Formula & Space group & System & Method & Remark & ²⁹Si A-tensor principal component of least magnitude [MHz] & ²⁹Si A-tensor principal component of second-largest magnitude [MHz] & Largest-magnitude principal component of A(²⁹Si) [MHz] \\
\hline
diamond cubic Si & Fd-3m & Tc at an interstitial site (Tc_i), charge 0, spin 1/2, about D2d symmetry, nucleus: Si with 4 Si at 2.35 to 2.36 Å, 8.17 Å from the atom with the most spin, mean of 8 alike & hybrid DFT (HSE06) & sensitive to the k-mesh; the isotropic part lacks core polarization & -2.80 & -2.82 & -3.64 \\
4H-SiC & P6_3mc & vacancy–O defect pair (v_Si–O_C), 4H polytype, charge 0, spin 1, on the hexagonal site of C and the quasi-cubic site of Si, about Cs symmetry, nucleus: Si with 4 C at 1.82 to 1.90 Å, 1.82 Å from the atom with the most spin, mean of 2 alike, the lower in isotropic coupling's size of 2 such & hybrid DFT (HSE06) & the isotropic part lacks core polarization & 11.6 & 12.4 & 13.1 \\